| formula | case | theory | remark | result |
|---|---|---|---|---|
| reaction Ni(tmeda)Cl2* → Ni(CH3N(CH3)CH2CHN(CH3)CH3)Cl2* + H* on Al/Ni-terminated NiAl(110) precovered with 11.0 H per nm² | 1.64 nm² cell, tmeda: tetramethylethylenediamine | harmonic transition-state theory on r2SCAN+rVV10//rev-vdW-DF2 | the same calculation in rev-vdW-DF2 missed its lab check on clean surfaces' barriers; the surface itself rearranges; may be too fast, as any rise to the separated fragments isn't counted; may be bound too weakly, as this method favours another spin | base-10 logarithm of the forward reaction rate constant in s⁻¹ at 200 °C -17.6; base-10 logarithm of the forward reaction rate constant in s⁻¹ at 300 °C -12.3; base-10 logarithm of the forward reaction rate constant in s⁻¹ at 400 °C -8.6; log10 of the reactive uptake coefficient at 300 °C, excluding site blocking by the layer -15.7 |
| reaction SiH3CH3* → CH3* + SiH3* on Si-terminated tetragonal WSi2(112) precovered with 4.8 CH3 per nm² | 1.24 nm² cell | harmonic transition-state theory on RPBE//rev-vdW-DF2 | the surface itself rearranges; the layer rearranges into a higher form than its reference, and a lower one may exist; DFT didn't follow the whole path; further bonds break past the saddle; the reactant is unbound in this method, so this means little | base-10 logarithm of the forward reaction rate constant in s⁻¹ at 200 °C -18.4; base-10 logarithm of the forward reaction rate constant in s⁻¹ at 300 °C -13.4; base-10 logarithm of the forward reaction rate constant in s⁻¹ at 400 °C -9.8 |
| the reaction CCHCHC* → CHCHC* + C* on Si-terminated hexagonal MoSi2(10-11) | - | harmonic transition-state theory on RPBE//rev-vdW-DF2 | - | base-10 logarithm of the forward reaction rate constant in s⁻¹ at 200 °C 0.6; base-10 logarithm of the forward reaction rate constant in s⁻¹ at 300 °C 2.9; base-10 logarithm of the forward reaction rate constant in s⁻¹ at 400 °C 4.5; log10 of the backward rate constant in site⁻¹ s⁻¹ at 300 °C and unit coverages 1.4 |
| reaction Si3H8* + Cl* → SiH3SiH2SiH2* + HCl* on Ni-terminated δ-Ni2Si(100) (axes b < a < c) precovered with 5.7 Cl per nm² | 1.05 nm² cell | harmonic transition-state theory on optB88-vdW//rev-vdW-DF2 | the same calculation in rev-vdW-DF2 missed its lab check on clean surfaces' barriers; an adsorbed state may be short-lived; it may split as it lands; the barrier may be too high, as the path starts above the reactants' lowest state; the layer rearranges into a higher form than its reference, and a lower one may exist; close to its periodic image, so may depend on the cell's size | log10 of the forward rate constant in site⁻¹ s⁻¹ at 200 °C and unit coverages -4.4; log10 of the forward rate constant in site⁻¹ s⁻¹ at 300 °C and unit coverages -1.5; log10 of the forward rate constant in site⁻¹ s⁻¹ at 400 °C and unit coverages 0.5 |
| cyclo[C(CH)CCCCH(O)]* → CHC(C)CH(O)CC* on Ir(100) | - | harmonic transition-state theory on RPBE//rev-vdW-DF2 | - | base-10 logarithm of the forward reaction rate constant in s⁻¹ at 200 °C 5.2; base-10 logarithm of the forward reaction rate constant in s⁻¹ at 300 °C 6.7; base-10 logarithm of the forward reaction rate constant in s⁻¹ at 400 °C 7.7; lg(k_rev/s⁻¹) at 300 °C 3.9 |
| the reaction Rh(hfac)(CO)2* → Rh(CO)2* + hfac* on Rh(211) precovered with 5.6 NH per nm² | 1.78 nm² cell, hfac: hexafluoroacetylacetonate | harmonic transition-state theory on rev-vdW-DF2 | this method missed its lab check on clean surfaces' barriers; a lower path may have been missed; may be too fast, as any rise to the separated fragments isn't counted; DFT didn't follow the whole path | base-10 logarithm of the forward reaction rate constant in s⁻¹ at 200 °C 5.3; base-10 logarithm of the forward reaction rate constant in s⁻¹ at 300 °C 6.8; base-10 logarithm of the forward reaction rate constant in s⁻¹ at 400 °C 7.9; log10 of the reactive uptake coefficient at 300 °C, excluding site blocking by the layer 0.0 |
| reaction cyclo[CH2CH2CH2CHCHCH]* → chd* + H* on Si/Ti-terminated Ti5Si3(0001) | chd: 1,3-cyclohexadiene | harmonic transition-state theory on rev-vdW-DF2 | this method missed its lab check on barriers; the program warned about an electronic state | base-10 logarithm of the forward reaction rate constant in s⁻¹ at 200 °C 7.8; base-10 logarithm of the forward reaction rate constant in s⁻¹ at 300 °C 8.6; base-10 logarithm of the forward reaction rate constant in s⁻¹ at 400 °C 9.2; log10 of the backward rate constant in site⁻¹ s⁻¹ at 300 °C and unit coverages -1.5 |
| reaction Mo(C6H6)2* + O* → Mo(cyclo[CCHCHCHCHCH])(C6H6)* + OH* on Mo(321) | - | harmonic transition-state theory on RPBE//rev-vdW-DF2 | an adsorbate's ring lies on the surface, and has nearly left its metal; the barrier may be far too high, as the path may not begin at the reactant's lowest pose | log10 of the forward rate constant in site⁻¹ s⁻¹ at 200 °C and unit coverages -7.3; log10 of the forward rate constant in site⁻¹ s⁻¹ at 300 °C and unit coverages -3.9; log10 of the forward rate constant in site⁻¹ s⁻¹ at 400 °C and unit coverages -1.5; log10 of the backward rate constant in site⁻¹ s⁻¹ at 300 °C and unit coverages -4.7 |
| SiHCl3* scission to SiCl3* + H* on Si-terminated IrSi (011) (axis convention b < a < c) precovered by 7.6 Si nm⁻² | 1.57 nm² cell | harmonic transition-state theory on optB88-vdW//rev-vdW-DF2 | the same calculation in rev-vdW-DF2 missed its lab check on clean surfaces' barriers; may be too fast, as any rise to the separated fragments isn't counted | base-10 logarithm of the forward reaction rate constant in s⁻¹ at 200 °C 9.7; base-10 logarithm of the forward reaction rate constant in s⁻¹ at 300 °C 10.1; base-10 logarithm of the forward reaction rate constant in s⁻¹ at 400 °C 10.4; base-10 logarithm of the reactive sticking coefficient at 300 °C -1.4 |
| reaction Ni(tmeda)Cl2* → Ni(CH3N(CH2)CH2CH2N(CH3)CH3)Cl2* + H* on Ni/Si-terminated NiSi(111) precovered with 2.6 H per nm² | 1.54 nm² cell, tmeda: tetramethylethylenediamine | harmonic transition-state theory on rev-vdW-DF2 | this method missed its lab check on clean surfaces' barriers; an adsorbed state may be short-lived; only an estimate, as no saddle converged; may be too fast, as any rise to the separated fragments isn't counted | base-10 logarithm of the forward reaction rate constant in s⁻¹ at 200 °C -9.2; base-10 logarithm of the forward reaction rate constant in s⁻¹ at 300 °C -5.2; base-10 logarithm of the forward reaction rate constant in s⁻¹ at 400 °C -2.4 |
| the reaction Mo(NH2)(PF3)* → Mo(NH)(PF3)* + H* on Mo/N-terminated β-Mo2N(001) | - | harmonic transition-state theory on RPBE//rev-vdW-DF2 | - | base-10 logarithm of the forward reaction rate constant in s⁻¹ at 200 °C -2.8; base-10 logarithm of the forward reaction rate constant in s⁻¹ at 300 °C -0.2; base-10 logarithm of the forward reaction rate constant in s⁻¹ at 400 °C 1.7 |
| the reaction Ru(CH3C(O)CC(CH3)O)(acac)* → Ru(acac)* + CH3C(O)CC(CH3)O* on Al-terminated RuAl(100) | acac: acetylacetonate | harmonic transition-state theory on RPBE//rev-vdW-DF2 | - | base-10 logarithm of the forward reaction rate constant in s⁻¹ at 200 °C 3.6; base-10 logarithm of the forward reaction rate constant in s⁻¹ at 300 °C 5.4; base-10 logarithm of the forward reaction rate constant in s⁻¹ at 400 °C 6.7; log10 of the backward rate constant in site⁻¹ s⁻¹ at 300 °C and unit coverages 4.0 |